Calculations on ordered W0.5Mo0.5O3 (space group Pmm2) with SevenNet-0 (machine-learned potential) (remark: without LO-TO splitting) yield a highest-frequency Γ mode without LO–TO splitting of 845 cm-1.
Calculations on InCuO (indium copper oxide) (space group Cmme) with MACE-MPA-0 (machine-learned potential) (remark: without LO-TO splitting) yield a highest-frequency Γ mode without LO–TO splitting of 612 cm-1.